Calculated properties

According to r2SCAN+rVV10 with HSE06 band edges, V (110) on KCl (110) (rock salt type) has a barrier height ΦBn of 1.36 eV.
At the r2SCAN with HSE06 band edges level, the Zr3In/Si (111) metal-semiconductor junction (remark: this method failed its lab check) shows a barrier height ΦBn of 0.19 eV and a barrier height ΦBp of 0.93 eV.
At the r2SCAN+rVV10 with HSE06 band edges level, Cu (001) on ZnF2 (110) (rutile type) shows a barrier height ΦBn of 1.40 eV.
At the r2SCAN+rVV10 with HSE06 band edges level, the VTe2/ML MoTe2 contact (remark: this method failed a lab check: a barrier's change between two contacts, against spectra) shows a barrier height ΦBn of 0.981 eV and a barrier height ΦBp of 0.395 eV.
At the r2SCAN with HSE06 band edges level, the PdSn4/ZnO (10-10) metal-semiconductor junction (remark: this method failed its lab check) shows a barrier height ΦBn of -0.14 eV and a barrier height ΦBp of 2.64 eV.
According to r2SCAN with HSE06 band edges, the PtSn2/AlGaAs2 (110) metal-semiconductor junction (remark: this method failed its lab check) has a barrier height ΦBn of 0.99 eV and a barrier height ΦBp of 0.75 eV.
According to r2SCAN with HSE06 band edges, YZn on 3C-SiC(001) (remark: this method failed its lab check) has a barrier height ΦBn of 0.46 eV and a barrier height ΦBp of 1.76 eV.
According to r2SCAN+rVV10 with HSE06 band edges, P63/mcm Ti5Si3(10-10) on Pnma Ca2SiO4(010) (remark: this method failed a lab check: a barrier's change between two metals on one substrate) has a barrier height ΦBn of 0.69 eV and a barrier height ΦBp of 5.24 eV.